Computed values

Q: What does DFT-r2SCAN give for LaY4Ta2O12 (space group #8)?
A: The mean distance from La to its 6 nearest neighbours is 2.437 Å and the mean distance from Y to its 6 nearest neighbours is 2.336 Å.

Task: estimate the DFT-r2SCAN result for La2YCu3O6 (space group #12).
Answer: mean distance from La to its 6 nearest neighbours 2.442 Å and mean distance from Y to its 6 nearest neighbours 2.296 Å

Q: What does DFT-HSE06 give for La2GaCu3O6 (space group #12)?
A: The mean distance from La to its 6 nearest neighbours is 2.430 Å and the mean distance from Ga to its 6 nearest neighbours is 2.041 Å.